formula  symmetry  method  result
Gd3ScO  Pm-3m  DFT-r2SCAN  field gradient's asymmetry (O) 0.00; quadrupole coupling size (O) 0.239 MHz; highest NQR line (O) 0.072 MHz
CoGaRhTi  F-43m  DFT-r2SCAN  states at the Fermi level per eV per atom of its element (Ti 3d) 0.43; states at the Fermi level per eV per atom of its element (Co 3d) 0.25; states at the Fermi level per eV per atom of its element (Rh 4d) 0.26; states at the Fermi level per eV per atom of its element (Ga 4s) 0.015; states at the Fermi level per eV per atom of its element (Ga 4p) 0.20